First-principles data

Formula, Symmetry, Functional, Remark, Hole mass (harmonic mean over directions) [m_e]
ordered Hg0.4Mg0.6S0.8Se0.2, No. 160, PBEsol, doubtful: the gap is so narrow that the bands may be inverted, 0.170